Computed values

| compound | space group | system | method | Ta-Sb bond length (4 nearest Sb atoms) [angstrom] | Ta–Sb stretching force constant for the 4 nearest Sb neighbors [eV/Å²] |
|---|---|---|---|---|---|
| aluminum antimonide | F4̄3m | Ta-on-Al substitution (Ta_Al), neutral charge state, spin magnetic moment 2 μB | r2SCAN | 2.74 | 7.4 |